DFT results

r2SCAN+D4 predicts that Ta2Te3 (C2/m) has a shear modulus of 24 GPa and an E-modulus of 60 GPa. the RPA on formation and cohesion (on r2SCAN's orbitals) gives tetragonal P2O5 (P41212) an ACFDT-RPA formation energy of -2.05 eV atom⁻¹ and a RPA atomization energy per atom of 4.76 eV atom⁻¹. When P4O10 (hexagonal, R3c) is measured, the formation enthalpy is -2984 kJ/mol (298 K). When P4O10 (phase not stated) is measured, the cohesive energy is 6734.3 kJ/mol (298 K). r2SCAN meta-GGA gives tetragonal Hg2ZnBeTe4 (I-42m) a V/N of 30.1 Å³/atom. r2SCAN meta-GGA gives hexagonal Hf3Al3C5 (P63/mmc) a surface energy γ of the lowest-energy face in its most stable termination of 1.52 J/m² and a work function Φ for the most stable facet and termination of 4.25 eV.